DFT results

The Sb_Te defect in wurtzite BeTe (space group P6₃mc) was studied in r2SCAN with HSE06 band edges, where its number of unpaired electrons (q = 0) equals 1 and its number of unpaired electrons (q = -1) equals 0.00. Within r2SCAN with HSE06 band edges, the S_Hg defect in ZnHg₂S₃ (space group Cmc2₁) (remark: further charges may be stable) is found to have a number of unpaired electrons (q = +2) of 0.00, a number of unpaired electrons (q = +1) of 1 and a number of unpaired electrons (q = 0) of 0.00.